DFT results

Task: estimate the r2SCAN meta-GGA result for Al$_{3}$NiCo (Imm2) ((100)-plane biaxial strain: +0.5%).
Answer: volume 13.0 Å³/atom

Task: estimate the r2SCAN meta-GGA result for Al$_{3}$In$_{4}$Sb$_{4}$As$_{3}$ (Imm2).
Answer: volume 29.8 Å³/atom

Task: estimate the vdW-DF3-opt1 result for Li$_{2}$Ca$_{2}$STeF$_{2}$ (P4mm).
Answer: elastic constant C33 83.04 GPa, elastic constant C44 28.28 GPa, Poisson's ratio (Hill average) 0.260, longitudinal speed of sound in a polycrystal 5.198 km/s, transverse speed of sound in a polycrystal 2.962 km/s and elastic Debye temperature 379.1 K

Task: estimate the AM05 result for AgSbTe2 (Cmmm) (remark: doubtful).
Answer: mean Fermi velocity 7.991 10⁵ m/s

Task: estimate the DD-PBE0 result for pyrite-type silicon dioxide.
Answer: computed band gap 7.62 eV
Experimentally, SiO2 (phase not stated) has a band gap of 9.0 eV (indirect).

Q: What does RS-DDH give for WMg$_{3}$N$_{4}$ (C2/m) ((001)-plane biaxial strain: +1%)?
A: The computed smallest direct gap is 4.161 eV.

Q: What does r2SCAN meta-GGA give for Pb$_{7}$Gd$_{3}$ (Cmmm)?
A: The formation energy is -0.45 eV/atom.

Task: estimate the Stillinger-Weber (force field) result for Cd$_{5}$Hg$_{2}$S$_{7}$ (I$\bar{4}$m2).
Answer: elastic constant C44 40.38 GPa, Poisson's ratio (Hill average) 0.261, longitudinal speed of sound in a polycrystal 4.432 km/s, transverse speed of sound in a polycrystal 2.522 km/s and elastic Debye temperature 285.8 K